DFT results

At the r²SCAN+rVV10 level, B2 F10 H2 Mg1 (space group P2<sub>1</sub>/c, #14) shows a magnetic moment per atom of 0.00 μ_B/atom.

According to HSEsol, Al1 Cd1 Ga1 S4 (space group P3m1, #156) has a magnetic moment per atom of 0.00 μ_B/atom.

At the r²SCAN level, I2 Li6 S4 Si1 (space group Cc, #9) shows a magnetic moment per atom of 0.00 μ_B/atom.

At the r²SCAN level, Co10 Ge5 Mn4 Ti1 (space group I4/m, #87) shows a magnetic moment per atom of 1.10 μ_B/atom.

According to GGA-PBE, H2 O5 Si3 (space group I-4, #82) has a magnetic moment per atom of 0.00 μ_B/atom.

At the r²SCAN+U level, Fe3 O12 Y4 (space group P-1, #2) (remark: the magnetic order is undecided) shows a magnetic moment per atom of 0.00 μ_B/atom.

At the r²SCAN level, Mo1 Nb1 (space group Cmmm, #65) shows a magnetic moment per atom of 0.00 μ_B/atom.

At the r²SCAN+rVV10 level, ZrCl (space group P-43m) shows a magnetic moment per atom of 0.00 μ_B/atom.

According to r²SCAN, Cu3 Li1 Si1 (space group P4/nmm, #129) has a magnetic moment per atom of 0.00 μ_B/atom.

At the r²SCAN level, Ge2 Sc1 Y2 (space group P4/mbm, #127) shows a magnetic moment per atom of 0.11 μ_B/atom.

According to GGA-PBE, Hg2 Si1 Te4 (space group I4<sub>1</sub>/a, #88) has a magnetic moment per atom of 0.00 μ_B/atom.

According to r²SCAN+U, Ba2 Ni1 O6 Te1 (space group Fm-3m, #225) has a magnetic moment per atom of 0.00 μ_B/atom.

According to r²SCAN, Ni3 S2 Th2 (space group Cmcm, #63) has a magnetic moment per atom of 0.00 μ_B/atom.

According to GGA-PBE, monoclinic TbNbO<sub>4</sub> (remark: 4f moments left out) has a magnetic moment per atom of 0.00 μ_B/atom.

At the r²SCAN+D4 level, As2 Te2 W1 (space group P3m1, #156) shows a magnetic moment per atom of 0.00 μ_B/atom.

At the r²SCAN+rVV10 level, Sr4Cu2Fe2O9 (space group C2/m) shows a magnetic moment per atom of 0.00 μ_B/atom.

At the HSE level, Ge2 O6 Ti1 (space group C2, #5) shows a magnetic moment per atom of 0.00 μ_B/atom.

At the r²SCAN+U level, Cr1 F6 Fe1 (space group Imma, #74) shows a magnetic moment per atom of 0.00 μ_B/atom.

At the r²SCAN level, CuV2S4 (space group I41/amd) shows a magnetic moment per atom of 0.43 μ_B/atom.

At the r²SCAN+U level, Co2 O6 Pt1 Sr1 (space group P312, #149) shows a magnetic moment per atom of 0.00 μ_B/atom.

At the r²SCAN+rVV10 level, TlInO2 (space group R-3m) shows a magnetic moment per atom of 0.00 μ_B/atom.

According to GGA-PBE, YbCuGa3 (space group C2/m) has a magnetic moment per atom of 0.00 μ_B/atom.

According to GGA-PBE, Ru2B (space group Pnnm) has a magnetic moment per atom of 0.00 μ_B/atom.

At the r²SCAN level, Mg1 Mn1 Ni2 Sb2 (space group I-42d, #122) shows a magnetic moment per atom of 0.64 μ_B/atom.

At the r²SCAN level, GdScB4C4 (space group P4/m) shows a magnetic moment per atom of 0.00 μ_B/atom.

According to GGA-PBE, LaPdHTe (space group P3m1) has a magnetic moment per atom of 0.00 μ_B/atom.

At the r²SCAN level, Cr1 In2 Te4 (space group I4/m, #87) shows a magnetic moment per atom of 0.00 μ_B/atom.

According to r²SCAN, Ac1 O4 P1 (space group P6<sub>2</sub>22, #180) has a magnetic moment per atom of 0.00 μ_B/atom.

At the r²SCAN level, O4 P1 Sb1 (space group P2<sub>1</sub>/m, #11) shows a magnetic moment per atom of 0.00 μ_B/atom.

According to r²SCAN+rVV10, Br3 K1 Mn1 (space group Pnma, #62) has a magnetic moment per atom of 0.00 μ_B/atom.

At the r²SCAN level, ZrSnO4 (space group P2/c) shows a magnetic moment per atom of 0.00 μ_B/atom.

At the r²SCAN level, N6 Ta2 Y3 (space group I4/mmm, #139) shows a magnetic moment per atom of 0.00 μ_B/atom.